Calculated properties

[r2SCAN with HSE06 band edges] Cd2Si2AsP3 (C2), Al on Si's site, in the growth that favours it most: ΔEf(q = 0) with the Fermi energy at the VBM = 1.20 eV, ΔEf(q = -1) with the Fermi energy at the VBM = 1.23 eV